Computed values

Ga2 Hf1 Pt4 Y1 in P-6m2, (11-20)-oriented surface, 8.6 Å thick film / HISS / work function: 4.36 eV
Ta3Nb4 in I4/mmm, (110) surface, 7.0 Å film / SevenNet-l3i5 (machine-learned potential) / surface energy: 1.97 J/m²